* polar orthorhombic (Pca21) Hf0.5Zr0.5O2 with Sn on 6.25% of the cation sites, (001) film at -2% biaxial strain, one quasi-random Hf15Zr15Sn2O64 cell, uniform polarization reversal with oxygen crossing the cation planes, through Pbcm: r2SCAN+rVV10 (remark: not checked against measurements) polarization reversal barrier 140.7 meV per formula unit, energy offset of the reversed-polarization state from the starting state, without dopant migration 0.6 meV per formula unit, spontaneous polarization P$_s$ (half the switched charge along c) 66.7 μC/cm2